Formula	Symmetry	Method	Density [g/cm³]	Energy above competing phases [meV/atom]
orthorhombic CoFeO5P	Pnma	r2SCAN+U	4.27	-9